r²SCAN + a Boltzmann size-effect model gives cubic InAg2Mg (space group #225) (single-crystalline, (110) top surface, I ∥ [1-10], specularity parameter p = 0 at all surfaces) (remark: not checked against measurements; its bulk resistivity comes from a calculation that missed its lab check; the lattice has imaginary phonons at 295 K in one or more functionals) a resistivity at 295 K for a film thickness of 5 nm of 13.8 μΩ-cm, a resistivity at 295 K for a film thickness of 10 nm of 10.2 μΩ-cm and a resistivity at 295 K for a film thickness of 20 nm of 8.16 μΩ-cm.
r²SCAN + a Boltzmann size-effect model gives AlTa3C2 MAX phase ((10-11) single crystal, in-plane transport perpendicular to [-12-10], fully diffuse surface scattering (p = 0)) (remark: not checked against measurements; its bulk resistivity comes from a calculation that missed its lab check) a resistivity at 295 K for a film thickness of 5 nm of 115 μΩ-cm, a resistivity at 295 K for a film thickness of 10 nm of 78.3 μΩ-cm and a resistivity at 295 K for a film thickness of 20 nm of 57.5 μΩ-cm.
r²SCAN + a Boltzmann size-effect model gives tetragonal Cu2SrSi2 (space group #139) ((100) single crystal, in-plane transport perpendicular to [010], fully diffuse surface scattering (p = 0)) (remark: not checked against measurements; its bulk resistivity comes from a calculation that missed its lab check) a resistivity at 295 K for a film thickness of 5 nm of 15.6 μΩ-cm, a resistivity at 295 K for a film thickness of 10 nm of 11.9 μΩ-cm and a resistivity at 295 K for a film thickness of 20 nm of 9.77 μΩ-cm.
r²SCAN + a Boltzmann size-effect model predicts that orthorhombic Ni3Sb (averaged over crystallographic orientations, no grain boundaries, Fuchs-Sondheimer p = 0, b > a) (remark: not checked against measurements; its bulk resistivity comes from a calculation that missed its lab check) has a resistivity at 295 K for a film thickness of 5 nm of 20.7 μΩ-cm, a resistivity at 295 K for a film thickness of 10 nm of 16.3 μΩ-cm, a resistivity at 295 K for a film thickness of 20 nm of 13.9 μΩ-cm and a resistivity at 295 K for a film thickness of 50 nm of 12.6 μΩ-cm.
r²SCAN+SOC + a Boltzmann size-effect model gives L12 InMg3 (single-crystalline, specularity parameter p = 0, average over crystal orientations) (remark: not checked against measurements; its bulk resistivity comes from a calculation that missed its lab check) a resistivity at 295 K for a film thickness of 5 nm of 15.3 μΩ-cm, a resistivity at 295 K for a film thickness of 10 nm of 11.1 μΩ-cm, a resistivity at 295 K for a film thickness of 20 nm of 8.70 μΩ-cm and a resistivity at 295 K for a film thickness of 50 nm of 7.23 μΩ-cm.
PBEsol + a Boltzmann size-effect model predicts that L12 Ir3Sc (space group #221) (single-crystalline, specularity parameter p = 0, average over crystal orientations) (remark: not checked against measurements; its bulk resistivity comes from a calculation that missed its lab check) has a resistivity at 295 K for a film thickness of 5 nm of 24.9 μΩ-cm, a resistivity at 295 K for a film thickness of 10 nm of 21.5 μΩ-cm, a resistivity at 295 K for a film thickness of 20 nm of 19.9 μΩ-cm and a resistivity at 295 K for a film thickness of 50 nm of 19.0 μΩ-cm.
RPBE + a Boltzmann size-effect model gives orthorhombic CuMg2 (space group #70) (orientation-averaged, single crystal, fully diffuse surfaces, a < b < c) (remark: not checked against measurements; its bulk resistivity comes from a calculation that missed its lab check) a resistivity at 295 K for a film thickness of 5 nm of 18.4 μΩ-cm, a resistivity at 295 K for a film thickness of 10 nm of 12.8 μΩ-cm, a resistivity at 295 K for a film thickness of 20 nm of 9.65 μΩ-cm and a resistivity at 295 K for a film thickness of 50 nm of 7.60 μΩ-cm.
PBEsol + a Boltzmann size-effect model gives L12 Cu3Au (space group Pm-3m) (averaged over orientations, single crystal with fully diffuse surfaces) (remark: not checked against measurements; its bulk resistivity comes from a calculation that missed its lab check) a resistivity at 295 K for a film thickness of 5 nm of 11.3 μΩ-cm, a resistivity at 295 K for a film thickness of 10 nm of 7.56 μΩ-cm, a resistivity at 295 K for a film thickness of 20 nm of 5.45 μΩ-cm and a resistivity at 295 K for a film thickness of 50 nm of 4.04 μΩ-cm.
r²SCAN + a Boltzmann size-effect model predicts that YNi4Si (space group Cmmm) ((100) top surface, current along [001], single crystal with fully diffuse surfaces, with the a axis shorter than b) (remark: not checked against measurements; its bulk resistivity comes from a calculation that missed its lab check) has a resistivity at 295 K for a film thickness of 5 nm of 25.7 μΩ-cm, a resistivity at 295 K for a film thickness of 10 nm of 20.3 μΩ-cm and a resistivity at 295 K for a film thickness of 20 nm of 17.5 μΩ-cm.
r²SCAN + a Boltzmann size-effect model predicts that cubic InPdLi2 (space group #216) (single-crystalline, (001) top surface, I ∥ [110], specularity parameter p = 0 at all surfaces) (remark: not checked against measurements; its bulk resistivity comes from a calculation that missed its lab check) has a resistivity at 295 K for a film thickness of 5 nm of 18.3 μΩ-cm, a resistivity at 295 K for a film thickness of 10 nm of 13.4 μΩ-cm and a resistivity at 295 K for a film thickness of 20 nm of 10.8 μΩ-cm.
r²SCAN + a Boltzmann size-effect model predicts that β-Pd3Mg ((110) single crystal, in-plane transport perpendicular to [001], fully diffuse surface scattering (p = 0)) (remark: not checked against measurements; its bulk resistivity comes from a calculation that missed its lab check) has a resistivity at 295 K for a film thickness of 5 nm of 21.0 μΩ-cm, a resistivity at 295 K for a film thickness of 10 nm of 14.8 μΩ-cm and a resistivity at 295 K for a film thickness of 20 nm of 11.4 μΩ-cm.
r²SCAN + a Boltzmann size-effect model gives hexagonal close-packed Mg ((10-10) single crystal, in-plane transport perpendicular to [-12-10], fully diffuse surface scattering (p = 0)) a resistivity at 295 K for a film thickness of 5 nm of 10.2 μΩ-cm, a resistivity at 295 K for a film thickness of 10 nm of 7.22 μΩ-cm and a resistivity at 295 K for a film thickness of 20 nm of 5.49 μΩ-cm.
RPBE + a Boltzmann size-effect model gives Nb (single-crystalline, specularity parameter p = 0, average over crystal orientations) (remark: the phonons aren't converged) a resistivity at 295 K for a film thickness of 5 nm of 21.6 μΩ-cm, a resistivity at 295 K for a film thickness of 10 nm of 19.5 μΩ-cm, a resistivity at 295 K for a film thickness of 20 nm of 18.5 μΩ-cm and a resistivity at 295 K for a film thickness of 50 nm of 18.0 μΩ-cm.
r²SCAN+SOC + a Boltzmann size-effect model gives tetragonal BeAu2 (space group #139) (single-crystalline, specularity parameter p = 0, average over crystal orientations) (remark: not checked against measurements; its bulk resistivity comes from a calculation that missed its lab check) a resistivity at 295 K for a film thickness of 5 nm of 18.4 μΩ-cm, a resistivity at 295 K for a film thickness of 10 nm of 14.1 μΩ-cm, a resistivity at 295 K for a film thickness of 20 nm of 11.8 μΩ-cm and a resistivity at 295 K for a film thickness of 50 nm of 10.5 μΩ-cm.
r²SCAN + a Boltzmann size-effect model gives tetragonal Co2CaSi2 (space group #139) (single-crystalline, (001) top surface, I ∥ [100], specularity parameter p = 0 at all surfaces) (remark: not checked against measurements; its bulk resistivity comes from a calculation that missed its lab check) a resistivity at 295 K for a film thickness of 5 nm of 35.1 μΩ-cm, a resistivity at 295 K for a film thickness of 10 nm of 25.2 μΩ-cm and a resistivity at 295 K for a film thickness of 20 nm of 19.6 μΩ-cm.
r²SCAN + a Boltzmann size-effect model predicts that L12 Rh3Sc (single-crystalline, specularity parameter p = 0, average over crystal orientations) (remark: not checked against measurements; its bulk resistivity comes from a calculation that missed its lab check) has a resistivity at 295 K for a film thickness of 5 nm of 22.0 μΩ-cm, a resistivity at 295 K for a film thickness of 10 nm of 18.1 μΩ-cm, a resistivity at 295 K for a film thickness of 20 nm of 16.0 μΩ-cm and a resistivity at 295 K for a film thickness of 50 nm of 14.8 μΩ-cm.
r²SCAN + a Boltzmann size-effect model predicts that cubic Cu2LiSi (space group #225) (single-crystalline, (111) top surface, I ∥ [10-1], specularity parameter p = 0 at all surfaces) (remark: not checked against measurements; its bulk resistivity comes from a calculation that missed its lab check) has a resistivity at 295 K for a film thickness of 5 nm of 14.6 μΩ-cm, a resistivity at 295 K for a film thickness of 10 nm of 10.1 μΩ-cm and a resistivity at 295 K for a film thickness of 20 nm of 7.65 μΩ-cm.
r²SCAN + a Boltzmann size-effect model gives tetragonal AgPd5P (space group #123) ((101) single crystal, in-plane transport perpendicular to [010], fully diffuse surface scattering (p = 0)) (remark: not checked against measurements; its bulk resistivity comes from a calculation that missed its lab check) a resistivity at 295 K for a film thickness of 5 nm of 23.4 μΩ-cm, a resistivity at 295 K for a film thickness of 10 nm of 17.0 μΩ-cm and a resistivity at 295 K for a film thickness of 20 nm of 13.5 μΩ-cm.
r²SCAN + a Boltzmann size-effect model gives L21 AlScNi2 (single-crystalline, specularity parameter p = 0, average over crystal orientations) (remark: not checked against measurements; its bulk resistivity comes from a calculation that missed its lab check) a resistivity at 295 K for a film thickness of 5 nm of 24.1 μΩ-cm, a resistivity at 295 K for a film thickness of 10 nm of 18.6 μΩ-cm, a resistivity at 295 K for a film thickness of 20 nm of 15.9 μΩ-cm and a resistivity at 295 K for a film thickness of 50 nm of 14.4 μΩ-cm.
r²SCAN + a Boltzmann size-effect model predicts that hcp Pb (space group #194) (single-crystalline, (10-11) top surface, I ∥ [-12-10], specularity parameter p = 0 at all surfaces) (remark: the phonons aren't converged; the lattice has imaginary phonons at 295 K in one or more functionals) has a resistivity at 295 K for a film thickness of 5 nm of 37.3 μΩ-cm, a resistivity at 295 K for a film thickness of 10 nm of 32.2 μΩ-cm and a resistivity at 295 K for a film thickness of 20 nm of 29.7 μΩ-cm.
RPBE + a Boltzmann size-effect model gives AuCu3-type Pd3Sc (single-crystalline, specularity parameter p = 0, average over crystal orientations) (remark: not checked against measurements; its bulk resistivity comes from a calculation that missed its lab check) a resistivity at 295 K for a film thickness of 5 nm of 27.8 μΩ-cm, a resistivity at 295 K for a film thickness of 10 nm of 20.7 μΩ-cm, a resistivity at 295 K for a film thickness of 20 nm of 16.6 μΩ-cm and a resistivity at 295 K for a film thickness of 50 nm of 14.0 μΩ-cm.
r²SCAN + a Boltzmann size-effect model predicts that rhombohedral Ni2LaSi (space group #166) (single-crystalline, (10-11) top surface, I ∥ [-12-10], specularity parameter p = 0 at all surfaces) (remark: not checked against measurements; its bulk resistivity comes from a calculation that missed its lab check) has a resistivity at 295 K for a film thickness of 5 nm of 23.7 μΩ-cm, a resistivity at 295 K for a film thickness of 10 nm of 17.9 μΩ-cm and a resistivity at 295 K for a film thickness of 20 nm of 14.9 μΩ-cm.
r²SCAN + a Boltzmann size-effect model gives hexagonal Pd5Ca (space group #191) (single-crystalline, (10-11) top surface, I ∥ [-12-10], specularity parameter p = 0 at all surfaces) (remark: not checked against measurements; its bulk resistivity comes from a calculation that missed its lab check) a resistivity at 295 K for a film thickness of 5 nm of 34.8 μΩ-cm, a resistivity at 295 K for a film thickness of 10 nm of 28.1 μΩ-cm and a resistivity at 295 K for a film thickness of 20 nm of 24.8 μΩ-cm.
r²SCAN + a Boltzmann size-effect model gives B19 IrMo ((010) single crystal, in-plane transport perpendicular to [100], fully diffuse surface scattering (p = 0)) (remark: not checked against measurements; its bulk resistivity comes from a calculation that missed its lab check; the phonons aren't converged) a resistivity at 295 K for a film thickness of 5 nm of 19.5 μΩ-cm, a resistivity at 295 K for a film thickness of 10 nm of 15.3 μΩ-cm and a resistivity at 295 K for a film thickness of 20 nm of 13.2 μΩ-cm.